Simulation summary

FeB [Cmcm] by PET-OMat-S (machine-learned potential) → energy of formation -0.38 eV/atom; vs measured: FeB (Pnma): formation enthalpy -71.13 kJ/mol (298 K)
rhombohedral LaCu3 [No. 166] by DFT (LDA) → energy of formation -0.11 eV/atom